{"compound": "Ag5Se", "space_group": "P-62m", "system": "neutral Se vacancy, 36-atom cell, Ag-rich", "method": "DFT-LDA", "remark": "doubtful: it includes the strain energy of another functional's geometry", "formation energy [eV]": 1.66}
{"compound": "C2O6RbTl", "space_group": "R-3", "system": "neutral thallium vacancy (VTl), 40-atom host supercell", "method": "r2SCAN meta-GGA", "mean outward displacement of first-shell atoms from the defect site [Å]": 0.214, "maximum atomic displacement in the host lattice [Å]": 0.259}
{"compound": "CuLa2Si2", "space_group": "C2/m", "method": "HSE06 hybrid DFT", "mean density of states in a window of roughly ±0.2 eV centred on EF [states/eV per atom]": 0.488}
{"compound": "In7NP6", "space_group": "Imm2", "system": "neutral P vacancy (site 3 of 3), 28-atom cell, from the pure elements", "method": "PET-OMat-S (machine-learned potential)", "formation energy [eV]": 1.83}